{"formula": "α-cristobalite SiO2(101) with 4.9 single silanols per nm²", "case": "band of the umbrella of CH3 bonded to N (4 modes per cell) at the reacting site after the step Hf-O-H* + SiH(NMe2)3 → Hf-O-SiH(NMe2)2* + HNMe2 (earlier: HfCl4 binds at O-H and loses Cl as HCl, then H2O replaces the grafted group's Cl with OH, releasing HCl (three times)), 1.6 nm² cell", "xc": "DFT-PBEsol", "remark": "not checked against measurements; the product may have lower forms; rough, from few k-points", "IR band intensity per simulation cell (sum over both field directions parallel to the surface) [km/mol]": 5.9}